Calculations on GaZnNb [P4/nmm] with WC yield a calculated E<sub>gap</sub> of 0.00 eV.
With DFT-LDA, we obtain for strontium incorporated on the barium sublattice in Ba<sub>4</sub>O<sub>3</sub> [P-43m] (1/16 substitution) (remark: doubtful: it includes the strain energy of another functional's geometry) an energy of substitution of -0.19 eV.
Calculations on a neutral In vacancy in InAlS3 [P63/mmc] (30-atom cell) with revTPSS (remark: doubtful: the moment doesn't fit the electron count, so bands are partly filled on this k-mesh) yield a cell spin magnetic moment of 2.21 Bohr magnetons and a largest local spin magnetic moment μ<sub>spin</sub> of 0.277 Bohr magnetons.
With r2SCAN meta-GGA, we obtain for Hg<sub>4</sub>CdS<sub>2</sub>Se<sub>3</sub> [Cm] a ρ<sub>calc</sub> of 7.194 g/cc, an average nearest-neighbor distance of 2.607 Å, an a-axis length of 14.26 Å, a unit-cell edge length b of 4.301 Å, a lattice parameter c of 10.53 Å and a cell angle beta (conventional cell) of 119.6 deg.